{"compound": "MnSnSb", "space_group": "Fmmm", "method": "r2SCAN", "absorption of a small sphere in water (400 to 700 nm) [μm²/μm³]": 11, "absorption of a small sphere in water (700 to 1350 nm) [μm²/μm³]": 2.8}
{"compound": "Fe₅Si", "space_group": "Cmmm", "method": "r2SCAN", "volume [Å³/atom]": 11.6}
{"compound": "TaFeRhGa", "space_group": "F-43m", "method": "r2SCAN", "volume [Å³/atom]": 14.1}
{"compound": "Pa8ZrS17", "space_group": "C2/m", "method": "r2SCAN", "calculated band gap [eV]": 0.00}